ωB97M-V//ωB97X-D3(BJ) run on gas-phase dissociation BMe2(CH2Ph)⁺ → BMe2 + CH2Ph⁺ (remark: not checked against measurements) finished: dissociation energy at 0 K = 2.92 eV
ωB97M-V//ωB97X-D3(BJ) run on gas-phase dissociation SeMe(tBu)⁻ (in loosely held pieces) → Se(tBu)⁻ + CH3 (remark: not checked against measurements; the ion is at best metastable) finished: dissociation energy at 0 K = 0.29 eV